Computed values

Q: What does DD-RSH-CAM give for a Li_i center in polar orthorhombic HfO2 in Pca2_1, orthorhombic?
A: The nearest-neighbour distance d_NN of Li (neighbour: O), charge +1 is 1.76 Å.

Q: What does r²SCAN+rVV10//rev-vdW-DF2 give for cyclo[C(CH2CH3)CCHCHCH]_ads → cyclo[C(CHCH3)CCHCHCH]_ads + H_ads at the ruthenium (10-15) surface (remark: not checked against measurements)?
A: The reaction energy for separately adsorbed reactants and products is -0.35 eV.

Task: estimate the r²SCAN+rVV10 result for the reaction O-SiMe2(NMe2)* + H2O → O-SiMe2(OH)* + HNMe2 (co-reactant's ligand exchange; following O-H* + SiMe2(NMe2)2 → O-SiMe2(NMe2)* + HNMe2; the grafted Si is bonded to one O of the surface) on amorphous SiO2 surface bearing 4.1 OH groups per nm² (1.45 nm² cell) (remark: not checked against measurements; one patch of a glass that a learned potential made).
Answer: adsorption energy before reaction (negative if bound) -0.58 eV, reaction energy with both reactants and products at infinite separation -0.43 eV, E(adsorbed products) − E(separated reactants), before desorption -0.79 eV and ΔE_des of the gaseous product 0.35 eV

Q: What does HSE06 on r²SCAN geometries give for an O atom (bonded to 1 In, 1 Ga and 1 Zn; 3.62 Å from the defect) at an O vacancy holding one H (charge +1; as H on metal; the missing O was bonded to 3 In; nearest metals In at 2.2 Å, In at 2.2 Å, In at 3.0 Å, Zn at 3.2 Å and In at 3.7 Å) in InGaZnO4 in a low-density amorphous state at 4.75 g/cm³ (remark: such values missed their lab check; a learned potential made the glass)?
A: The ¹⁷O NMR quadrupolar coupling parameter C_Q is 5.23 MHz.

Task: estimate the PBEsol on rescaled r²SCAN geometries result for cleavage through a sheet of As on Cu sites in the (111) plane of Cu in Fm-3m (4.52 As per nm² or 1 per 4 primitive cells of the plane, neutral cell, cut between atomic planes 2.06 Å apart) (remark: not checked against measurements).
Answer: W_sep(with As) − W_sep(pure) per As atom for rigid cleavage -1.10 eV, peak cohesive stress in unrelaxed cleavage, approximated by the stress at r2SCAN's peak-stress opening 18.6 GPa and relative change in peak traction compared with the pure crystal, estimated at the r2SCAN peak opening -21.8 %

Task: estimate the harmonic transition-state theory on RPBE//rev-vdW-DF2 result for the reaction Mo((CH3)3CN)(N(CH3)2)2* → Mo(N(CH3)2)2* + (CH3)3CN* on Mo(111) (remark: a lower minimum than the products' lies just after the saddle).
Answer: base-10 logarithm of the per-site reverse rate constant in s⁻¹ at 300 °C and unit coverages 10.3

Task: estimate the rev-vdW-DF2//r²SCAN+rVV10 result for Pt(MeCp)Me3 adsorbed on bare Si(100), with buckled dimers (p(2×2)) (coverage 0.85 per nm², reacted: split into PtC8H13 (on Si) and CH3 (on Si), 4 Pt-C bonds opened) (remark: the same calculation in r2SCAN+rVV10 missed its lab check; other products may be lower).
Answer: reaction energy for chemisorption from the gas, with reaction at the surface (negative = exothermic) -3.92 eV

Q: What does r²SCAN+rVV10//rev-vdW-DF2 give for the reaction N2H4* → 2 NH2* on Rh(111) precovered with 1.3 acac per nm² (1.57 nm² cell, acac: acetylacetonate) (remark: the same calculation in rev-vdW-DF2 missed its lab check on clean surfaces' barriers; the slab's lower magnetic state isn't used; the clean surface's cell may differ in width)?
A: The transition-state destabilization relative to the clean surface, both energies referenced to the gas (positive = less stable) is -0.13 eV.

Task: estimate the rev-vdW-DF2 result for SiCl3CH3 adsorbed on Si-terminated ZrSi2(021) (axes c < a < b) (remark: this method missed its lab check on binding energies).
Answer: Gibbs free energy change on adsorption (harmonic) at 200 °C and 10 Pa 0.80 eV, Gibbs free energy change on adsorption (harmonic) at 300 °C and 10 Pa 1.04 eV and Gibbs free energy change on adsorption (harmonic) at 400 °C and 10 Pa 1.27 eV

Q: What does HSE06-D3(BJ)//r²SCAN+rVV10 give for the reaction Si-H* + MoOCl4 → Si-MoOCl3* + HCl on H-passivated 4H-SiC(0001) with one H atom per top-layer Si (0.98 nm² cell) (remark: not checked against measurements; on the hexagonally stacked one of this polytype's two terraces; the product isn't quite the equation's)?
A: The reaction energy to the fully separated products, referenced to the separated reactants is 1.33 eV.

Q: What does ωB97M-V/SMD//B3LYP-D4 with 12 explicit outer waters and a learned potential's vibrations give for the aqueous conversion of [Y(NH3)(OH)(H2O)6]²⁺ (dodecahedral, singlet) to [Y(NH3)(OH)(H2O)5]²⁺ (capped trigonal prismatic, singlet) (balanced by liquid water) (remark: not checked against measurements; unsure by about 10 kJ/mol)?
A: The standard free energy change ΔG° at 25 °C is 19.0 kJ mol⁻¹.

Task: estimate the transition-state theory on optB88-vdW//r²SCAN+rVV10 result for the reaction N-H* + MoO2Cl2 → N-MoO2Cl* + HCl at a full inhibitor layer of trichloro(propyl)silane (bound by Si(nPr)Cl3 + H* → SiC3H7Cl2* + HCl; 2.6 per nm²) on a-Si3N4 slab terminated by NH2 (4.3 nm⁻²) and NH (4.3 nm⁻²) (1.16 nm² cell, gas at 10 Pa) (remark: not checked against measurements; from a constrained structure, not a true saddle; its edge-sharing tetrahedra may be unusually reactive; one patch of a glass that a learned potential made; the products lie above the transition state; the slab has a lower form; with estimated vibrations).
Answer: log10(net TOF / s⁻¹) at 250 °C, without competing reactions -4.9, log10(net TOF / s⁻¹) at 400 °C, without competing reactions -3.9 and log10(net TOF / s⁻¹) at 550 °C, without competing reactions -3.2